{"compound": "amorphous Ga-Zn oxide (Ga:Zn = 1:5)", "system": "Zn atom (neighbours O at 1.96, 2.01 and 2.06 Å; nearest metal Zn at 2.77 Å; 3.25 Å from the defect) with the most spin in its sphere at an O vacancy holding one H (charge 0; as H on metal; the missing O was bonded to 4 Zn; nearest metals Zn at 1.8 Å, Zn at 1.8 Å, Zn at 2.2 Å, Zn at 2.7 Å and Zn at 3.3 Å)", "method": "LAK on r2SCAN geometries", "remark": "not checked against measurements; a learned potential made the glass; it may ionize in a larger cell; the isotropic part lacks core polarization; this form is never the stable one in HSE06", "⁶⁷Zn isotropic hyperfine parameter A_iso [MHz]": 388, "⁶⁷Zn hyperfine principal value (smallest in magnitude) [MHz]": 375, "⁶⁷Zn hyperfine tensor eigenvalue of second-largest magnitude [MHz]": 378, "largest-magnitude principal value of the ⁶⁷Zn hyperfine tensor [MHz]": 410}